1. single Bi atom on freestanding 1T-TiS₂ monolayer with one S vacancy in the top S layer: rev-vdW-DF2 on r2SCAN+rVV10 geometries (remark: the same calculation in r2SCAN+rVV10 missed its lab check) E_ads at the most favorable site, referenced to the isolated atom, positive for binding 2.53 eV, transition-state energy for penetration relative to the free atom 0.55 eV, lowest-energy-site energy with respect to an adatom on the pristine monolayer -0.78 eV, ΔETS for passing through the sheet (ref. adatom on pristine sheet) 2.30 eV